Computed values

Crystal & System & Functional & Remark & Ground-state QTAIM charge of O [e] & O Bader charge (core-hole state, incl. hole charge) [e] & Bader electrons gained by the adsorbate upon core-hole creation (overestimates the charge transfer) \\
\hline
dehydrated a-SiO$_2$ surface carrying free OH groups (1.4 per nm²) alongside strained, exposed Si atoms & O atom (bonded to C, and to Si of the surface) of intact adsorbed tBuCOOH, surface coverage 0.69 nm⁻² & r2SCAN on r2SCAN+rVV10 geometries & one small patch, and a learned potential made the glass; the surface is metastable, as it has a lower form; at best metastable, as a reacted form is lower & -1.32 & -0.77 & 0.14 \\